Calculated properties

| Formula | Space group | Case | Method | Remark | Surface energy [J/m2] |
|---|---|---|---|---|---|
| Ga$_3$AlPAs$_3$(010) | Cm, no. 8 | 9.9 Å thick film | PBEsol | - | 0.76 |
| K$_4$NaCl$_5$(001) | I4/m, no. 87 | 12.3 Å thick film | PBEsol | - | 0.13 |
| GaAlN2 | R-3m | (11-20) surface, 8.9 Å film | MACE-MPA-0 (machine-learned potential) | - | 1.86 |
| Li$_5$In$_4$(10-10) | P-3m1, no. 164 | 8.2 Å thick film | r²SCAN | doubtful: it includes the strain energy of another functional's geometry | 0.64 |